GLLB-SC gives NaInI2O6 (No. 7) a computed Eg of 1.82 eV.
GGA-PBE predicts that Cu2InAlO4 (No. 164) has an arithmetic mean of the Voigt and Reuss shear moduli of 46.96 GPa, an E_Hill of 126.5 GPa, a C11 of 184.2 GPa, a C12 of 81.28 GPa and a C13 of 97.28 GPa.